Simulation summary

diamond-cubic Ge (space group Fd-3m), S on Ge's site next to interstitial O, at the measured lattice, charge +1, spin 1/2, about C1 symmetry, nucleus: Ge with 4 Ge at 2.44 to 2.45 Å, 3.92 Å from the atom with the most spin | HSE06 | spin density integrated over the atom's Voronoi cell 0.035 electrons | s-projected spin magnetization within the atom's PAW sphere 0.007 electrons | p-orbital spin population in the atom's PAW sphere 0.011 electrons | d-orbital spin population in the atom's PAW sphere 0.002 electrons
monoclinic ZrO₂ (space group P2₁/c, monoclinic), Pt substitutional on Zr (Pt_Zr), charge +1, spin 1/2, about C1 symmetry, nucleus: Zr with 7 O at 2.03 to 2.38 Å, 2.38 Å from the atom with the most spin | DD-PBE0 on HSE06 geometries | spin density integrated over the atom's Voronoi cell -0.006 electrons
Si-I, Sb-Au pair (Sb_Si–Au_Si), charge +1, spin 1/2, about Cs symmetry, nucleus: Si with 4 Si at 2.35 to 2.36 Å, 3.77 Å from the atom with the most spin, mean of 2 alike | DD-PBE0 on HSE06 geometries (remark: the ground state is unsure) | spin density integrated over the atom's Voronoi cell 0.032 electrons
wurtzite GaN (space group P6₃mc, hexagonal), Mn-Cd pair (Mn_Ga–Cd_Ga), charge 0, spin 3/2, about Cs symmetry, nucleus: Cd with 4 N at 2.16 to 2.26 Å, part of the defect, 3.21 Å from the atom with the most spin | PBEsol on HSE06 geometries | spin density integrated over the atom's Voronoi cell 0.004 electrons